[PBE+D3(BJ)] rhombohedral Bi [R-3m], (0001) surface, 11.6 Å film: workfunction = 4.22 eV; vs experiment: Bi (rhombohedral, R-3m): work function 4.4 eV (photoelectric)
[PBEsol] NiCuZn2 [Pmmm], (110) surface, 4.2 Å film: workfunction = 4.67 eV
[PBE] NiSi, thin film exposing the (100) face, thickness ≈ 10 Å, Ge substituted for the outermost Si: workfunction = 4.64 eV
[PBE] Si2CGe [Pmn2_1], (100) face, 5.2 Å slab: workfunction = 4.78 eV